DFT results

gaseous OsCp⁺, singlet, cation of: (cyclopentadienyl)osmium by ωB97X-D3(BJ) → distance from central Os to ligand C 2.098 Å
gaseous OsMe4⁺, doublet, cation of: tetramethylosmium by ωB97X-D3(BJ) → distance from central Os to ligand C 1.991 Å, smallest carbon–osmium–carbon angle 108 degrees, largest C–Os–C bond angle 110 degrees
gaseous OsMe2, name: dimethylosmium by ωB97X-D3(BJ) → distance from central Os to ligand C 2.001 Å, carbon–osmium–carbon angle 120 degrees